Calculated properties

GGA-PBEsol predicts that the neutral Rh_Sn defect in SnRh4Sc5 [P4/mmm] (40-atom simulation cell, with respect to the elemental phases) (remark: doubtful) has an energy of formation of -0.05 eV.

HSE06+D3(BJ) predicts that the neutral V_Pt defect (site 2 of 3) in PdPt5Se12 [C2/m] (36-atom simulation cell, with respect to the elemental phases) (remark: doubtful: it includes the strain energy of another functional's geometry) has an energy of formation of 3.53 eV.

r²SCAN predicts that the neutral Si_Ti defect in TiZrSi [P31m] (27-atom simulation cell, with respect to the elemental phases) has an energy of formation of 0.91 eV.

GGA-PBEsol predicts that a neutral In vacancy (site 1 of 6) in In6P2AsSb3 [Pmm2] (24-atom cell, from the pure elements) has an energy of formation of 3.84 eV.

GGA-PBEsol gives the neutral Sn_Pb defect (next to 6 Se) in Sn8Pb2Se5Te5 [P1] (40-atom simulation cell, with respect to the elemental phases) an energy of formation of 0.23 eV.

GGA-PBEsol gives the neutral V_P defect in Al4PAs3 [Pm] (32-atom simulation cell, with respect to the elemental phases) an energy of formation of 4.09 eV.

PET-OMat-S (machine-learned potential) predicts that the neutral Mo_W defect in MoWGeSi3 [P4mm] (24-atom simulation cell, with respect to the elemental phases) has an energy of formation of -0.47 eV.

PET-OMat-S (machine-learned potential) predicts that the neutral V_In defect (site 2 of 3) in In3AuSr2 [Cm] (24-atom simulation cell, with respect to the elemental phases) has an energy of formation of 1.16 eV.

GGA-PBEsol predicts that the neutral V_Nb defect (site 4 of 6) in Au3Nb13 [Pmmm] (in the niobium-rich limit, using a cell of 32 atoms) has an energy of formation of 2.91 eV.

PET-MAD-S 1.6 (machine-learned potential) gives the neutral Se_Te defect in In2TeSe [R-3m] (28-atom simulation cell, with respect to the elemental phases) an energy of formation of -0.29 eV.

GGA-PBEsol gives the neutral V_Te defect in ScAsTe [P4/nmm] (24-atom simulation cell, with respect to the elemental phases) an energy of formation of 1.66 eV.

SevenNet-0 (machine-learned potential) gives the neutral Ga_Ag defect in Ga2InAg [P4/mmm] (32-atom simulation cell, with respect to the elemental phases) an energy of formation of 0.11 eV.

HSE predicts that the neutral V_Sb defect (site 4 of 5) in In7P2Sb5 [P1] (28-atom simulation cell, with respect to the elemental phases) (remark: doubtful: it includes the strain energy of another functional's geometry) has an energy of formation of 2.62 eV.

HSE gives the neutral Mo_W defect in Ru6MoW [P-3m1] (48-atom simulation cell, with respect to the elemental phases) (remark: doubtful: it includes the strain energy of another functional's geometry) an energy of formation of 0.09 eV.

BEEF-vdW gives the neutral Al_Mg defect (site 3 of 3) in AlGaMg3N4 [Cc] (36-atom simulation cell, with respect to the elemental phases) (remark: doubtful: it includes the strain energy of another functional's geometry) an energy of formation of 1.87 eV.

MACE-MPA-0 (machine-learned potential) gives the neutral V_Ga defect in Ga2Zn2Ca2Ba [R-3m] (28-atom simulation cell, with respect to the elemental phases) an energy of formation of 1.57 eV.